Computed values

- monoclinic BaTi5O11 (P2_1/c), Al_i: the study of a defect (r2SCAN, against HSE06's band edges, with one trapped carrier's self-interaction removed) defect's formation energy in mid-gap, under the growth that favours it -4.02 eV, interstitial's formation energy in mid-gap, from its element -6.64 eV
- Ag2In2SeS3 (C2): HSE06 hybrid DFT theoretical least direct gap 1.35 eV, theoretical band gap with spin-orbit coupling 1.34 eV
- orthorhombic YAsS(100) slab (Pnma): r2SCAN+rVV10 surface energy 0.7 J/m2
- monoclinic ZnZrNb2O8 (P2): r2SCAN meta-GGA volume 12 Å³/atom